Calculated properties

* RbPtOsO6 [Imma]: r2SCAN net moment 0.05 μB/atom